## tetragonal ThSc (P4/mmm, #123)
r2SCAN+rVV10 results
remark: doubtful
DOS near EF (about ±0.4 eV): 1.204 states/eV per atom

## L12-ordered Fe3Pt, neutral Fe vacancy, simulation box of 32 atoms
DFT-PBEsol results
DOS near EF (about ±0.4 eV): 1.091 states/eV per atom
spin polarisation in the vicinity of the Fermi level: -43.79 %
maximum atom-resolved spin moment: 2.795 μ_B

## NbWSSe3 (Pmm2), neutral W-on-Nb antisite (next to 6 Se), 24-atom cell
GFN1-xTB (tight binding) results
DOS near EF (about ±0.4 eV): 0.479 states/eV per atom

## monoclinic HfTi3Si3Ge (Pm, #6), Ta substitutional on Ti (site 3 of 3), 1/12 substitution
DFT-PBE results
DOS near EF (about ±0.4 eV): 0.400 states/eV per atom

## tetragonal PtPdSi (I-4m2, #119), neutral Pd-on-Pt antisite defect, simulation box of 24 atoms
DFT-PBEsol results
DOS near EF (about ±0.4 eV): 0.418 states/eV per atom

## rhombohedral CoPt2NiSi2 (R3m, #160), Zn substitutional on Si (next to 1 Co, 3 Ni and 3 Pt), 12.5% Zn substitution
DFT-r2SCAN results
DOS near EF (about ±0.4 eV): 0.555 states/eV per atom

## rhombohedral Zr6CN3 (R3, #146), O substitutional on N (site 3 of 3), 1/12 substitution
DFT-PBE results
DOS near EF (about ±0.4 eV): 0.525 states/eV per atom

## tetragonal AuAg9In2 (P4/mmm, #123), Al substitutional on In, 1/4 substitution
DFT-PBEsol results
remark: doubtful
DOS near EF (about ±0.4 eV): 0.286 states/eV per atom